First-principles data

compound, space group, system, theory, remark, result
"(Zn, Ti)-codoped w-AlN with Zn on 8.33% and Ti on 8.33% of cation sites", -, "(0001) epitaxial film, -3% biaxial strain, alloy modeled by one Al₄₀Zn₄Ti₄N₄₈ SQS, polarization reversal of 48 formula units along the lowest path found without constraints", HSE06 on r²SCAN+rVV10 geometries, -, theoretical band gap (at the transition state) 2.66 eV
HZO, Pc, "C_O–Ga_Hf complex, polar orthorhombic phase, Hf and Zr in alternate (001) planes, charge 0, spin 1/2, on the O site with 2 Hf and 1 Zr at a mean 2.11 Å, about C1 symmetry, nucleus: Ga with 3 O at 1.83 to 1.97 Å and 1 C at 1.90 Å, part of the defect, 1.9 Å from the atom with the most spin", PBEsol on HSE06 geometries, this charge is never the stable one, quadrupole coupling eQVzz/h of ⁶⁹Ga -69.8 MHz; net spin on the atom (in its Voronoi cell) 0.012 electrons
4H-silicon carbide, -, "B_Si–Mg_Si complex, Si(k) and Si(k) sites, total magnetization 1 μ_B (q = -2) and 0 μ_B (q = -3), metastable structure at q = -3", HSE06, the pair isn't bound at some charges; such energies were too low in their lab check, vertical emission energy if radiative (electron capture at charge -2) 0.57 eV; vertical photoionization energy (electron release from charge -3) 1.42 eV; vertical emission energy if radiative (hole capture at charge -3) 1.72 eV; vertical photoionization energy (hole release from charge -2) 2.57 eV
O vacancy capturing one H in amorphous In-Sn-O (In:Sn = 1:1), -, mean across sites, HSE06 (relaxed in HSE06), "a learned potential made the glass; not checked against measurements; the RPA puts such levels lower in energy; some of its traps are shallow in r2SCAN, and may ionise in a larger cell; leaves out sites that trap nothing; at some sites another trap is over 1 eV lower", transition level below conduction band (+1/-1) -0.80 eV
non-crystalline Ga₂O₃, -, "O vacancy with one H 2.9 Å away (charge 0; as H on metal; the missing O was bonded to 3 Ga; the metals nearest to the vacant site are Ga at 1.4 Å, Ga at 1.8 Å, Ga at 2.6 Å, Ga at 3.4 Å and Ga at 3.5 Å)", LAK on r²SCAN geometries, not checked against measurements; a learned potential made the glass; this form is never the stable one in HSE06, "standard deviation of the whole ESR pattern from In, Ga and H hyperfine splittings 89.2 mT; standard deviation of the whole ESR pattern from In, Ga and H hyperfine splittings (without the nucleus that adds most) 13.1 mT; participation ratio of the spin (as a share of a cell of about 180 atoms) 0.033"
WO3, P21/c, Ba on W's site, r²SCAN, -, Bader charge of the Ba atom (defect charge 0) 1.66 e; Bader charge of the Ba atom (defect charge -2) 1.66 e; Bader charge of the Ba atom (defect charge -4) 1.63 e
reaction Ir(hfac)(CO)2(g) + 15/4 O2(g) → Ir(s) + 3 CF2O(g) + 4 CO2(g) + 1/2 H2O(g), -, hfac: hexafluoroacetylacetonate, r²SCAN+rVV10//rev-vdW-DF2, "this method missed its lab check, putting depositions too far uphill", electronic reaction energy -15.85 eV; reaction free energy with each gas at 1 bar (200 °C) -17.82 eV; reaction free energy with each gas at 1 bar (300 °C) -18.23 eV; reaction free energy with each gas at 1 bar (400 °C) -18.63 eV
(101) surface of α-cristobalite SiO₂ with 4.9 Q³ silanols per nm², -, "reaction O-In(acac)2* + H2O → O-In(OH)(acac)* + Hacac (co-reactant's ligand exchange; following O-H* + In(acac)3 → O-In(acac)2* + Hacac; the grafted In is bonded to one O and one OH of the surface), computational cell spanning 1.63 nm^2", transition-state theory on RPBE//r²SCAN+rVV10, r2SCAN+rVV10 missed its lab check on barriers; a higher saddle may lie on the way; a lower path may exist; the products lie above the transition state, "log10 of the rate constant of crossing the barrier in s⁻¹ (from the adsorbed state, 300 °C) 8.5; log10 of the rate constant of crossing the barrier in s⁻¹ (from the adsorbed state, 400 °C) 9.1"
glassy ZnSnO₃, -, "reaction Sn-O + NH3 → Sn-NH2 + H-O of one molecule with one Sn-O bond, single typical site, bond length 2.06 Å, first shell of target Sn: 6 O, of leaving O: 2 Zn and 2 Sn, angles to the bond at O: 91°, 98°, 104°", rev-vdW-DF2 on r²SCAN+rVV10 geometries, the same calculation in r2SCAN+rVV10 missed its lab check on reaction energies; a learned potential made the glass; other bonds change too; the search is unsure in glasses with a metal; the attacked bond doesn't fully break; includes a lasting rearrangement of the glass, "reaction energy (from the free gas and the empty glass, negative if favourable) 1.63 eV"
Zn vacancy near the interface of amorphous Al2O3 on ZnO(11-20), -, "ZnO side of interface 1, d = 2.3 Å", HSE06, one site in one model; this method missed its lab check, transition level above valence band of ZnO (+1/-1) 1.24 eV; transition level above valence band of ZnO (-1/-2) 1.36 eV
an interstitial O2 molecule in amorphous In-Ga-Zn oxide (In:Ga:Zn = 1:4:1), -, mean over sites beside voids, HSE06 (relaxed in HSE06), "a learned potential made the glass; not checked against measurements, and a related check on crystals missed", effective correlation energy U 0.12 eV
NbAl3, I4/mmm, "dissolved In, rich limits set by the pure elements or spontaneous vacancies, ignoring other compounds", PBEsol on r²SCAN geometries, the same calculation in r2SCAN missed its lab check, "equilibrium activation energy of diffusion by Al vacancies, from its most stable site (Nb-rich) 2.44 eV; equilibrium activation energy of diffusion by Al vacancies, from its most stable site (Al-rich) 3.01 eV"
AlPt, P2₁3, "freestanding 3.1-nm-thick (110)-oriented thin film, thickness 54 atomic layers, aluminum outermost on each face, cut 0.65 Å above the subsurface Al/Pt layer, 300 K, current flow in the [001] direction, resolved by atomic-sphere projection", r²SCAN, -, "share of the ballistic conductance (layer 19 from the top, Al) 0.2 %; share of the ballistic conductance (layer 20 from the top, Al/Pt) 2.0 %; share of the ballistic conductance (layer 21 from the top, Pt) 1.7 %; share of the ballistic conductance (layer 22 from the top, Pt) 1.7 %; share of the ballistic conductance (layer 23 from the top, Al/Pt) 1.9 %; share of the ballistic conductance (layer 24 from the top, Al) 0.2 %"
Co(CH₂CHCH₂)(CO)₃* → Co(CH₂CHCH₂)(CO)₂* + CO* on CH₃-precovered (5.1 nm⁻²) Co/Si-terminated CoSi(100), -, periodic surface cell of 1.56 square nanometres, r²SCAN+rVV10//rev-vdW-DF2, the same calculation in rev-vdW-DF2 missed its lab check on clean surfaces' barriers; the slab's lower magnetic state isn't used, activation barrier from the adsorbed reactant 0.66 eV; energy of the transition state relative to the gas-phase reactant -0.65 eV
"diamond(100)-(2×1), with one F on each dimer atom", -, "etch step (*C)2(*CF)CF + F(g) → (*C)2CF2 + *CF• (F• breaking the C-C dimer bond), 1.01 nm² cell", r²SCAN+rVV10, -, length of the new C-F bond in the product 1.35 Å
the reaction Al(N(CH3)2)* → Al* + N(CH3)2* on Al-terminated D023-ZrAl3(110), -, -, rev-vdW-DF2, "this method missed its lab check; the barrier may be too low, as DFT didn't follow the whole path", activation barrier from the adsorbed reactant 0.61 eV